non-crystalline SiO2 with 4.1 surface OH groups per square nanometer, RuO4 adsorbed on a full inhibitor layer of trimethoxy(propyl)silane (bound by Si(nPr)(OMe)3 + H* → SiC5H13O2* + CH4O; 2.8 per nm²), less one molecule per cell,, cell footprint 1.45 nm², gas pressure set to 10 Pa
functional: transition-state theory on r2SCAN+rVV10
remark: not checked against measurements; one patch of a glass that a learned potential made; the slab has a lower form; with estimated vibrations
lg θeq for molecular adsorption at 250 °C, with no reactions considered: -5.6